First-principles data

| Formula | Symmetry | Case | Functional | Remark | Result |
|---|---|---|---|---|---|
| the reactant complex of the gas-phase reaction Al(CH3CH(CH3)O)(CH3)2 + HOSiH2OSiH2OH → Al(OSiH2OSiH2OH)(CH3CH(CH3)O)(CH3) + CH4 | - | singlet; path: direct proton transfer from the second OH; second reactant: a molecular model of a pair of neighbouring silanols; surface modeled: silica | ωB97X-D3(BJ) | - | Al-O distance (bond that the reaction forms) 1.87 Å; Al-O Mayer bond order (bond that the reaction forms) 0.58; H-C distance (bond that the reaction forms) 5.36 Å; H-C Mayer bond order (bond that the reaction forms) 0.00; H-O distance (bond that the reaction forms) 1.79 Å; H-O Mayer bond order (bond that the reaction forms) 0.07 |
| Si(111), with one H on each top Si atom | - | etch step (*Si)3SiCl + Cl2(g) → (*Si)2SiCl2 + *SiCl (Cl2 breaking the Si-Si back bond), 1.15 nm² cell | r2SCAN+rVV10 | a ligand bridges two atoms, which the equation doesn't show; other bonds change too | zero-point correction to the reaction energy (from the separated reactants to the product) 0.03 eV |
| gas-phase dissociation Ru(allyl)2(CO)⁺ → Ru(allyl)2⁺ + CO | - | - | ωB97M-V//ωB97X-D3(BJ) | not checked against measurements; far from the other functionals | dissociation energy at 0 K 1.41 eV |
| Ru (0001), bare | - | reaction HfCp2Cl2 → C10H9Cl2Hf* + H* (by C-H scission; HfCp2Cl2 = dichlorobis(cyclopentadienyl)hafnium) at a full inhibitor layer of acetylacetone (enol) (bound by Hacac → C5H7O2* + ½ H2; 2.5 per nm²), less one molecule per cell,, 1.57 nm² supercell, gas pressure 10 Pa | transition-state theory on r2SCAN+rVV10 | not checked against measurements; with estimated vibrations | Arrhenius activation energy of the reaction from the adsorbed state (250 °C) 0.85 eV; log10 of the prefactor of the reaction from the adsorbed state in s⁻¹ (250 °C) 13.1; log10 of the rate constant of the reaction from the adsorbed state in s⁻¹ (250 °C) 4.9; log10 of the reverse rate constant in s⁻¹ (250 °C) 9.3; log10 of the reaction probability per collision (250 °C) -1.6 |
| Pd3Pb2As | Cmc21 | r2SCAN structure, axes c < b < a | LAK + Boltzmann transport with a constant mean free path | not checked against measurements | transverse orbital magnetoresistance Δρ/ρ (averaged over three axes, with field times mean free path at 100 T nm) 2.0 %; transverse orbital magnetoresistance Δρ/ρ (averaged over three axes, with field times mean free path at 1000 T nm) 48 %; longitudinal orbital magnetoresistance Δρ/ρ (averaged over three axes, with field times mean free path at 100 T nm) 0.69 %; longitudinal orbital magnetoresistance Δρ/ρ (averaged over three axes, with field times mean free path at 1000 T nm) 13 % |
| Si(OEt)4 adsorbed on hydroxylated anatase TiO2(001), with 4.7 terminal OH per nm² | - | non-dissociative adsorption, θ = 0.78 nm⁻² | r2SCAN+rVV10 | the real surface's reconstruction is left out | deformation energy of the surface 1.68 eV; deformation energy of the adsorbate 3.48 eV; interaction energy of the deformed adsorbate and surface -6.94 eV; nonlocal dispersion term of the adsorption energy -0.94 eV |
| pristine p(2×2)-reconstructed Ge(100) with buckled dimers | - | surface Ge atom (bonded to 3 Ge, and to O of the adsorbate; 0.6 Å below the adsorbate-free surface's top heavy atom) beside intact adsorbed acetylacetone (enol), at a coverage of 0.78/nm² | PBEsol ΔSCF on r2SCAN+rVV10 geometries | a 3p hole stands in for the 3d one | core-level Ge 3d5/2 binding energy (from the vacuum level of the adsorbate-free surface, calibrated to one measured line) 34.16 eV; core-level Ge 3d5/2 binding-energy shift (relative to the substrate's own line) 0.33 eV |
| gas-phase dissociation WO2(OEt)2 → WO2(OEt) + OEt | - | - | r2SCAN-D4//ωB97X-D3(BJ) | not checked against measurements; a structure keeps a stray imaginary mode | bond dissociation energy at 0 K 4.53 eV |
| first saddle point on the pathway for aqueous-phase Si–N cleavage by NH$_3$ in a Si(NH$_2$)$_2$(OH)–NHSiH$_3$ cluster representing silicon nitride | - | 3 further explicit waters, etchant at 1 mol/L, associative path; at this point: Si-N forms | B3LYP-D4/C-PCM | - | Si-N distance (bond to the leaving group) 1.722 Å; magnitude of the imaginary frequency 94 cm-1; Si-N distance (forming bond) 2.685 Å; angle between the forming bond and the bond to the leaving group 79 degrees |
| Al(CH3CH(CH2)CH3)3 adsorbed on Al-terminated θ-CuAl2(001) precovered with 1.1 acac per nm² | - | 1.83 nm² cell, acac: acetylacetonate | optB88-vdW//rev-vdW-DF2 | the same calculation in rev-vdW-DF2 missed its lab check on clean surfaces; the surface itself rearranges | adsorption energy (negative if bound) -1.92 eV |
| La2NiGa10 | I4/mmm | r2SCAN structure | PBEsol + Boltzmann transport with a constant mean free path | the same calculation in r2SCAN missed its lab check; so anisotropic that a polycrystal's value can lie far from the mean | apparent carrier density from the size of the mean Hall coefficient at 295 K 0.954 ×10²² cm⁻³; Hall mobility at 295 K per nm of mean free path 2.40 cm²/(V s) |
| reaction AlH3(N(CH3)3)* → AlH2(N(CH3)3)* + H* on Al/Sc-terminated Al3Sc(111) precovered with 6.9 Cl per nm² | - | simulation cell of 1.16 nm² in the surface plane | rev-vdW-DF2 | this method missed its lab check on clean surfaces' barriers; an adsorbed state may be short-lived; it may split as it lands | activation barrier from the adsorbed reactant 0.25 eV |
| β-Si$_3$N$_4$ | - | O$_\text{N}$ defect, at the N site with 3 Si neighbors (average distance 1.73 Å), spin moment 0 μB in the +1 charge state and 1 μB in the 0 charge state | DFT (r2SCAN) | one charge is never the lowest (negative U); one vibration describes it poorly; such values missed their lab check | Huang Rhys factor (charge +1, from the geometry of charge 0) 43; effective phonon energy (charge +1, along the +1/0 configuration coordinate) 59 meV; effective phonon energy (charge 0, along the +1/0 configuration coordinate) 40 meV; emission width at 0 K (hole capture at charge 0) 0.54 eV |
| pristine surface of amorphous InGaZnO$_4$ | - | surface Zn atom (bonded to 4 O; 1.8 Å below the adsorbate-free surface's top heavy atom) beside reacted GaEt3 (split into C4H10Ga (on O) and C2H5 (on Ga)), at a coverage of 0.86/nm² | HSE06 ΔSCF on r2SCAN+rVV10 geometries | its lab check passed, but had no case like this; one small patch, and a learned potential made the glass; its calibration, in a metal, may not carry over; other products may be lower | core-level Zn 2p3/2 binding energy (from the vacuum level of the adsorbate-free surface, calibrated to one measured line) 1027.63 eV |
| SnF$_4$ adsorbed on the hydroxylated (0001) surface of α-Al$_2$O$_3$, with 15.3 bridging OH groups per nm² | - | coverage 0.73 per nm², reacted: split into SnOHF3 (with OH from the surface, on O) and F (on Al), 1 Sn-F bond opened | ωB97M-V//r2SCAN+rVV10 | not checked against measurements; other products may be lower | reactive adsorption energy from the gas (negative if exothermic) -2.39 eV |
| gas-phase reaction BiMe3 + NH3 → BiMe2(NH2) + CH4 | - | - | ωB97M(2)//PBE0-D3(BJ) | not checked against measurements; the barrier from the reactants' complex may be much higher | activation enthalpy at 298 K (one step, from separated reactants) 182.6 kJ/mol |